Calculated properties

InGaZnO4 [P2/m], Hg on Ga's site, Ga and Zn ordered in rows, charge 0, spin 1/2, about Cs symmetry, nucleus: Zn with 5 O at 1.98 to 2.18 Å, 2.07 Å from the atom with the most spin, mean of 2 alike by r2SCAN on HSE06 geometries => quadrupole coupling eQVzz/h of ⁶⁷Zn 14.5 MHz, net spin on the atom (in its Voronoi cell) 0.003 electrons
wurtzite ZnO [P63mc], Fe on Zn's site, charge +1, spin 5/2, about C3v symmetry, nucleus: Zn with 4 O at 1.95 to 2.04 Å, 3.24 Å from the atom with the most spin, mean of 3 alike by HSE06 => quadrupole coupling eQVzz/h of ⁶⁷Zn 14.2 MHz, field-gradient asymmetry η 0.16, net spin on the atom (in its Voronoi cell) 0.004 electrons, net p spin on the atom (in its PAW sphere) 0.001 electrons, net d spin on the atom (in its PAW sphere) 0.003 electrons